DFT results

Calculations on a single Au atom adsorbed on clean InP(110) with r2SCAN+rVV10 yield a d_min(adatom–P) at the lowest-energy adsorption site of 2.36 Å, an adatom z coordinate at its ground-state site, with the clean surface's topmost atom at z = 0 of 0.65 Å, a q_Bader at the most stable adsorption site of -0.31 e and a Hirshfeld spin moment (absolute value) of the adsorbed atom at its global-minimum adsorption site of 0.29 Bohr magnetons.